Computed values

[ωB97X-D3(BJ)] vapor-phase GeH2 insertion into a bond of NbF5 producing Nb(GeH2F)F4 (remark: the bond is only partly broken in the product): Hirshfeld charge on the Nb in the product = 0.95 e, Hirshfeld charge on the Ge in the product = 0.27 e